rhombohedral TiZr3Sc3N8 in R-3m by r²SCAN => plasma frequency 3.68 eV, rms Fermi velocity 7.19 ×10⁵ m/s, resistivity times mean free path 26.0 ×10⁻¹⁶ Ω m², lowest plasma frequency 3.68 eV, highest plasma frequency 3.70 eV, resistivity times mean free path along best axis 25.6 ×10⁻¹⁶ Ω m²
δ-Pd2Al3 in P-3m1 by r²SCAN => electrons per atom (filled shells, Pd 4d) 9.3, band centre from the Fermi level (filled shells, Pd 4d) -4.31 eV, electrons per atom (filled shells, Al 3p) 2.1, band centre from the Fermi level (filled shells, Al 3p) -3.71 eV